Computed values

Compound  Symmetry  Method  Surface energy σ [J m⁻²]
Mg₄Mo₂O₉ (10-13) surface  #165  r2SCAN  1.06